Simulation summary

According to DFT-HSE06, vanadium incorporated on the hafnium sublattice in m-HfO₂ (net spin 1 μB at charge +2 and 0 μB at charge +1) (remark: the same atoms are lower as another defect; the host also self-traps holes; such energies were too low in their lab check) has an optical ionization energy (vertical) for hole detrapping from charge +2 of 1.60 eV.